Computed values

scalar-relativistic MP2 gives a two-atom system of uncharged Mg and Xe in free space (lowest electronic state found, head-on collision, vs. center-of-mass energy) (remark: not checked against measurements) a minimum approach distance at an energy of 1000 eV of 0.539 angstrom and a minimum approach distance at an energy of 3000 eV of 0.3607 angstrom.

scalar-relativistic MP2 gives a two-atom system of uncharged Mg and Kr in free space (lowest electronic state found, head-on collision, vs. center-of-mass energy) (remark: not checked against measurements) a minimum approach distance at an energy of 1000 eV of 0.4825 angstrom and a minimum approach distance at an energy of 3000 eV of 0.3153 angstrom.

scalar-relativistic ωB97M-V gives a two-atom system of uncharged In and Pt in free space (lowest electronic state found, head-on collision, vs. center-of-mass energy) (remark: not checked against measurements) a minimum approach distance at an energy of 1000 eV of 0.753 angstrom and a minimum approach distance at an energy of 3000 eV of 0.555 angstrom.

scalar-relativistic PBE0 predicts that an isolated pair of neutral Cr and Re atoms (lowest electronic state found, head-on collision, by centre-of-mass energy) (remark: not checked against measurements; lacks spin-orbit coupling, which matters here) has a minimum approach distance at an energy of 1 eV of 1.713 angstrom, a minimum approach distance at an energy of 3 eV of 1.594 angstrom, a minimum approach distance at an energy of 10 eV of 1.429 angstrom, a minimum approach distance at an energy of 30 eV of 1.254 angstrom and a minimum approach distance at an energy of 100 eV of 1.040 angstrom.

scalar-relativistic LDA predicts that a two-atom system of uncharged Ni and Sn in free space (lowest electronic state found, head-on collision, vs. center-of-mass energy) (remark: not checked against measurements) has a minimum approach distance at an energy of 1000 eV of 0.618 angstrom and a minimum approach distance at an energy of 3000 eV of 0.4469 angstrom.

scalar-relativistic ωB97M-V predicts that an isolated pair of neutral Te and Xe atoms (lowest electronic state found, head-on collision, by centre-of-mass energy) (remark: not checked against measurements) has a minimum approach distance at an energy of 1000 eV of 0.750 angstrom and a minimum approach distance at an energy of 3000 eV of 0.537 angstrom.

scalar-relativistic ωB97M-V gives a two-atom system of uncharged Rb and Y in free space (lowest electronic state found, head-on collision, vs. center-of-mass energy) (remark: not checked against measurements) a minimum approach distance at an energy of 1000 eV of 0.636 angstrom and a minimum approach distance at an energy of 3000 eV of 0.4551 angstrom.

scalar-relativistic MP2 predicts that an isolated pair of neutral As and La atoms (lowest electronic state found, head-on collision, by centre-of-mass energy) (remark: not checked against measurements) has a minimum approach distance at an energy of 1 eV of 1.952 angstrom, a minimum approach distance at an energy of 3 eV of 1.878 angstrom, a minimum approach distance at an energy of 10 eV of 1.716 angstrom, a minimum approach distance at an energy of 30 eV of 1.493 angstrom, a minimum approach distance at an energy of 100 eV of 1.196 angstrom and a minimum approach distance at an energy of 300 eV of 0.924 angstrom.